Computed values

the reaction BH3* → BH2* + H* on Mo(110) precovered with 10.7 F per nm², 1.12 nm² cell
functional: rev-vdW-DF2
remark: this method missed its lab check on clean surfaces' barriers; the layer has a lower arrangement that the search missed; the layer rearranges into a higher form than its reference, and a lower one may exist
energy of the transition state less that on the clean surface, both relative to the gas: 0.19 eV

the reaction SiH2Cl2* → SiH2Cl* + Cl* on Si-terminated C54-TiSi2(111) precovered with 8.8 Si per nm², 1.36 nm² cell
functional: rev-vdW-DF2
remark: this method missed its lab check on clean surfaces' barriers; it binds differently on the clean surface; the clean surface's value is doubtful
energy of the transition state less that on the clean surface, both relative to the gas: 0.77 eV

reaction Ni(Me-amd)* → Ni* + Me-amd* on Al/Ni-terminated NiAl(110) precovered with 5.3 Al(CH3) per nm², 0.94 nm² cell, Me-amd: N,N'-dimethylacetamidinate
functional: optB88-vdW//rev-vdW-DF2
remark: the same calculation in rev-vdW-DF2 missed its lab check on clean surfaces' barriers; the saddle has no imaginary mode on a rigid slab
energy of the transition state less that on the clean surface, both relative to the gas: 0.36 eV

reaction Ru(chd)(CO)3* → Ru(CO)3* + chd* on Ru(0001) precovered with 3.8 NH per nm², 1.59 nm² cell, chd: 1,3-cyclohexadiene
functional: rev-vdW-DF2
remark: this method missed its lab check on clean surfaces' barriers; the barrier may be too high, as the path starts above the reactants' lowest state; only an estimate, as no saddle converged; the clean surface's value is doubtful
energy of the transition state less that on the clean surface, both relative to the gas: 1.29 eV

MoSi₂(112) surface reaction SiH₃Cl* → SiH₃* + Cl* (tetragonal structure, Si-terminated slab, 16.9 at./nm² of preadsorbed Si), A = 1.24 nm²
functional: RPBE//rev-vdW-DF2
remark: the layer has a lower arrangement that the search missed; the surface itself rearranges; counts from the reactant's rearranged layer; it binds differently on the clean surface
energy of the transition state less that on the clean surface, both relative to the gas: 0.30 eV

IrCl dissociation step (IrCl(a) → Ir(a) + Cl(a)) on Ir(111) with an existing silicon adlayer of 16.5 atoms/nm², A = 1.03 nm²
functional: optB88-vdW//rev-vdW-DF2
remark: the same calculation in rev-vdW-DF2 missed its lab check on clean surfaces' barriers; the layer has a lower arrangement that the search missed; the saddle has no imaginary mode on a rigid slab; the surface itself rearranges; counts from the reactant's rearranged layer; the top may be too high, as its layer is in a higher form than the reactant's; the layer is metastable
energy of the transition state less that on the clean surface, both relative to the gas: -2.20 eV

reaction Rh(acac)(cod)* → Rh(CH3C(O)CHC(CH2)O)(cod)* + H* on Rh(111) precovered with 5.7 NH per nm², 1.57 nm² cell, acac: acetylacetonate, cod: 1,5-cyclooctadiene
functional: RPBE//rev-vdW-DF2
remark: it binds differently on the clean surface
energy of the transition state less that on the clean surface, both relative to the gas: 2.63 eV

the reaction Si2Cl6* → SiCl2SiCl3* + Cl* on Si-terminated CoSi2(111) precovered with 2.7 Co per nm², 1.12 nm² cell
functional: optB88-vdW//rev-vdW-DF2
remark: the same calculation in rev-vdW-DF2 missed its lab check on clean surfaces' barriers; DFT didn't follow the whole path; the saddle is mainly another motion than the bond's breaking; it binds differently on the clean surface
energy of the transition state less that on the clean surface, both relative to the gas: -1.37 eV

the reaction HI* → H* + I* on Al-terminated θ-CuAl2(001) precovered with 13.7 O per nm², 1.46 nm² cell
functional: r²SCAN+rVV10//rev-vdW-DF2
remark: the same calculation in rev-vdW-DF2 missed its lab check on clean surfaces' barriers; the layer has a lower arrangement that the search missed; the barrier may be far too high, as the path may not begin at the reactant's lowest pose; the saddle has no imaginary mode on a rigid slab; the surface itself rearranges; counts from the reactant's rearranged layer; the top may be too high, as its layer is in a higher form than the reactant's; may include a further rebuilding of the surface; the saddle is mainly another motion than the bond's breaking; it binds differently on the clean surface
energy of the transition state less that on the clean surface, both relative to the gas: 1.24 eV

the reaction SiH2Cl2* → SiH2Cl* + Cl* on Ni/Si-terminated NiSi(111) precovered with 2.6 Si per nm², 1.16 nm² cell
functional: RPBE//rev-vdW-DF2
remark: the clean surface's value is doubtful
energy of the transition state less that on the clean surface, both relative to the gas: 0.47 eV